Calculated properties

crystal  space group  system  lab value  theory  result
Hg3S2Te  C2  P1 order with 27% unlike pairs  -  PBE+D3(BJ)  a-axis length 7.414 angstrom; b-axis lattice constant 4.385 angstrom; cell parameter along the c axis 9.711 angstrom; crystal density 8.361 g/cm^3; nearest-neighbor distance averaged over all atoms 2.472 angstrom
Mg2CdZn3Se6  No. 156  -  -  DFT (PBEsol)  a-axis length 4.093 angstrom; cell parameter along the c axis 20.26 angstrom; crystal density 4.693 g/cm^3; nearest-neighbor distance averaged over all atoms 2.485 angstrom; min. Zn–1NN distance 2.438 angstrom; maximum first-shell Zn–neighbour separation r_max 2.483 angstrom
LaYLu2O6  No. 6  -  -  DFT (PBE)  a-axis length 5.925 angstrom; b-axis lattice constant 3.664 angstrom; cell parameter along the c axis 6.543 angstrom; crystal density 7.879 g/cm^3; nearest-neighbor distance averaged over all atoms 2.253 angstrom; lattice parameter β (conventional cell) 91.04 degrees
CsKSnCl6  No. 216  -  -  DFT (PBE)  a-axis length 10.52 angstrom; crystal density 2.874 g/cm^3; nearest-neighbor distance averaged over all atoms 2.753 angstrom; min. Sn–1NN distance 2.476 angstrom; maximum first-shell Sn–neighbour separation r_max 2.476 angstrom
GePbCSn  No. 156  (0001) biaxial strain, ε = -1.5%  -  DFT (PBEsol)  a-axis length 3.927 angstrom; cell parameter along the c axis 6.789 angstrom; crystal density 7.520 g/cm^3; nearest-neighbor distance averaged over all atoms 2.324 angstrom; min. Ge–1NN distance 2.554 angstrom; maximum first-shell Ge–neighbour separation r_max 2.730 angstrom
InGa3P4  No. 160  (0001) biaxial strain, ε = -3%  -  DFT (PBEsol)  a-axis length 3.801 angstrom; cell parameter along the c axis 39.15 angstrom; crystal density 4.555 g/cm^3; nearest-neighbor distance averaged over all atoms 2.350 angstrom; min. Ga–1NN distance 2.332 angstrom; maximum first-shell Ga–neighbour separation r_max 2.349 angstrom
YIn4N5  I4/m  +1.5% biaxial strain in the (001) plane  -  r2SCAN meta-GGA  a-axis length 7.515 angstrom; cell parameter along the c axis 4.715 angstrom; crystal density 7.710 g/cm^3; nearest-neighbor distance averaged over all atoms 2.311 angstrom; min. In–1NN distance 2.300 angstrom; maximum first-shell In–neighbour separation r_max 2.398 angstrom
Nb2AsP3  No. 8  -  -  DFT (PBE)  a-axis length 9.008 angstrom; b-axis lattice constant 3.309 angstrom; cell parameter along the c axis 7.661 angstrom; crystal density 5.858 g/cm^3; nearest-neighbor distance averaged over all atoms 2.516 angstrom; lattice parameter β (conventional cell) 118.6 degrees
Zn8Se7Te  R3m  -1.5% uniaxial strain along [0001]  -  DFT (PBEsol)  a-axis length 4.042 angstrom; cell parameter along the c axis 77.69 angstrom; crystal density 5.454 g/cm^3; nearest-neighbor distance averaged over all atoms 2.436 angstrom; min. Se–1NN distance 2.412 angstrom; maximum first-shell Se–neighbour separation r_max 2.455 angstrom
Sn2Si3Ge5  No. 8  (100) biaxial strain, ε = +2.4%  -  DFT (PBEsol)  a-axis length 13.55 angstrom; b-axis lattice constant 4.171 angstrom; cell parameter along the c axis 10.22 angstrom; crystal density 4.577 g/cm^3; nearest-neighbor distance averaged over all atoms 2.478 angstrom; min. Si–1NN distance 2.425 angstrom
ScSbSe2Te  R3m  +1.6% biaxial strain in the (0001) plane  -  PBE+D3(BJ)  a-axis length 4.041 angstrom; cell parameter along the c axis 57.04 angstrom; crystal density 5.585 g/cm^3; nearest-neighbor distance averaged over all atoms 2.830 angstrom; min. Se–1NN distance 2.652 angstrom; maximum first-shell Se–neighbour separation r_max 2.980 angstrom
Zr4HfO10  No. 166  under 4 GPa  -  DFT (PBEsol)  a-axis length 3.560 angstrom; cell parameter along the c axis 43.60 angstrom; crystal density 7.322 g/cm^3; nearest-neighbor distance averaged over all atoms 2.177 angstrom; min. Hf–1NN distance 2.167 angstrom; maximum first-shell Hf–neighbour separation r_max 2.177 angstrom
Ta5NbC6  No. 174  under 1.5 GPa  -  DFT (PBE)  a-axis length 5.293 angstrom; cell parameter along the c axis 6.027 angstrom; crystal density 12.15 g/cm^3; nearest-neighbor distance averaged over all atoms 2.167 angstrom; min. Nb–1NN distance 2.215 angstrom; maximum first-shell Nb–neighbour separation r_max 2.215 angstrom
CuPt-ordered InGaSb2  R3m  -1% uniaxial strain along [11-20]  -  DFT (PBEsol)  a-axis length 4.468 angstrom; cell parameter along the c axis 21.97 angstrom; crystal density 5.654 g/cm^3; nearest-neighbor distance averaged over all atoms 2.689 angstrom; min. In–1NN distance 2.772 angstrom; maximum first-shell In–neighbour separation r_max 2.817 angstrom
WSSe  P-3m1  +1% uniaxial strain along [11-20]  -  PBE+D3(BJ)  a-axis length 3.219 angstrom; cell parameter along the c axis 12.45 angstrom; crystal density 8.710 g/cm^3; nearest-neighbor distance averaged over all atoms 2.450 angstrom; min. W–1NN distance 2.411 angstrom; maximum first-shell W–neighbour separation r_max 2.536 angstrom
ZrSiO4  No. 65  under 5 GPa  ZrSiO4 (phase not stated) at ambient pressure: density = 4.56 g/cm³ (theoretical density)  DFT (PBEsol)  a-axis length 6.334 angstrom; b-axis lattice constant 6.501 angstrom; cell parameter along the c axis 2.942 angstrom; crystal density 5.024 g/cm^3; nearest-neighbor distance averaged over all atoms 1.840 angstrom; Zr-site bond length averaged over the 6 nearest neighbours 2.058 angstrom